Computed values

According to rev-vdW-DF2, (CH3)3CN adsorbed on Mo(110) precovered with 9.1 O per nm² (1.75 nm² cell) has a net atoms-in-molecules (AIM) charge of the adsorbate of -0.72 e, a ΔΦ (after minus before adsorption) of -0.34 eV and a highest-frequency harmonic mode of the adsorbate of 3042 cm⁻¹.